First-principles data

With MS-PBEl, we obtain for Ti2Rh (I4/mmm, No. 139) (uniaxial strain ∥ [001]: +3%) a volume of 15 Å³/atom.